Calculated properties

Formula; Symmetry; Case; Theory; Remark; Result
Fe3Pt12Al; P4/mmm; -; DFT (r2SCAN); -; "electronic density of states near the Fermi level (within about 0.4 eV) 0.665 states/eV per atom; spin polarization near the Fermi level -0.88 %; max. atomic spin moment m_s 3.544 Bohr magnetons"
VMnFe; P4/nmm; -; DFT (LDA); doubtful: the cell isn't fully relaxed; E_form -0.12 eV/atom
HfS2; P42/nmc; -; PBEsol+SOC; -; hole effective mass (harmonic mean over directions) 0.345 m_0
K2MnGeF6; R-3; (0001) in-plane biaxial strain of -2%; PBEsol+U+SOC; -; "max. atomic spin moment m_s 4.690 Bohr magnetons; maximum on-site orbital magnetic moment (absolute value) 0.002 Bohr magnetons"
CaCo2Si2; I4/mmm; -; PET-OMat-S (machine-learned potential); -; "modulus of rigidity (Hill average) 77.17 GPa; Young's modulus (Voigt–Reuss–Hill average) 187.6 GPa; elastic tensor component C11 213.1 GPa; elastic tensor component C12 71.74 GPa; elastic tensor component C13 63.33 GPa; elastic tensor component C33 172.8 GPa"
In2PdHg2Cl8; C2/m; -; rVV10; -; "modulus of rigidity (Hill average) 8.33 GPa; Young's modulus (Voigt–Reuss–Hill average) 22.03 GPa; ν_VRH 0.323"
C7Si5; Pm; -; DFT (PBEsol); -; E_form 0.42 eV/atom
C2H4N2O2; P21/c; -; GW (G₀W₀@HSE06); -; calculated E_g^dir 6.734 eV
HfVO4; C2/m; +1.6% biaxial strain in the (001) plane; DFT (PBEsol); -; net spin moment 0.17 μB/atom
TiTaCo2Al4; Pmm2; (010) in-plane biaxial strain of -0.75%; DFT (r2SCAN); -; V/N 13.8 Å^3/atom
In7Pb5; Pmm2; (001) in-plane biaxial strain of +0.75%; PET-MAD-S 1.6 (machine-learned potential); -; "energy difference ΔE with respect to the unstrained lattice 0.175 meV atom⁻¹; mean in-plane stress (negative in compression) 0.140 GPa"
C3H12GaN; R3m; at 2 GPa; r2SCAN+D3(BJ); doubtful; CBM effective mass 1.78 m_0
In3GaAl3P7; R3m; -; GW (G₀W₀@PBEsol); -; calculated energy gap 1.78 eV
Zn7S5SeTe; R3m; under uniaxial strain of +0.5% in the [0001] direction; hybrid DFT (HSE06); -; V/N 21.7 Å^3/atom
Zr3Ru; Pm-3n; -; DFT (r2SCAN); doubtful: two programs disagree under PBEsol; "real refractive index (589 nm) 3.770; extinction coefficient at 589 nm 4.633"
SrPdIn3Ga; Cm; under uniaxial strain of -1.5% in the [010] direction; DFT (r2SCAN); -; electronic density of states near the Fermi level (within about 0.4 eV) 0.368 states/eV per atom
epsilon-Bi2O3; Pccn; -; DFT (PBEsol); -; hole effective mass (harmonic mean over directions) 0.783 m_0
V3TaS2Se4Te2; P3m1; fixed W3TaS2Se4Te2 cell; rev-vdW-DF2; -; "electronic density of states near the Fermi level (within about 0.4 eV) 0.586 states/eV per atom; spin polarization near the Fermi level -17.94 %; max. atomic spin moment m_s 0.921 Bohr magnetons"
Mg2SOCl2; C2; -; HSE12s; -; calculated energy gap 3.19 eV
B7NP6; I-4m2; -; GFN1-xTB (tight binding); without LO-TO splitting; maximum zone-center phonon frequency (no LO-TO splitting) 862 cm-1
HfTaW2Ge2; P4mm; -; hybrid DFT (HSE06); -; calculated energy gap 0.00 eV
Si2S3Se; P-1; P-1 order with 0% unlike pairs; HSE06+D3; -; calculated energy gap 3.70 eV
TaMn2AlB4; Pmmm; -; DFT (PBEsol); -; "electronic density of states near the Fermi level (within about 0.2 eV) 0.530 states/eV per atom; spin polarization near the Fermi level 39.40 %; modulus of rigidity (Hill average) 169.0 GPa; Young's modulus (Voigt–Reuss–Hill average) 406.9 GPa; max. atomic spin moment m_s 0.906 Bohr magnetons; ν_VRH 0.204"
In5AlP4Sb2; Cm; under uniaxial strain of -0.5% in the [010] direction; hybrid DFT (HSE06); -; calculated E_g^dir 0.428 eV